BaAlSiH(10-10) in No. 156, Ba termination above Si, from the bulk band edges | DFT-r2SCAN | E_vac − E_CBM 1.1 eV
HfTi2Pd4Sb4(001) in No. 121, half a layer of Pd termination above HfSb2, from the bulk band edges | DFT-HSE06 | E_vac − E_CBM 3.8 eV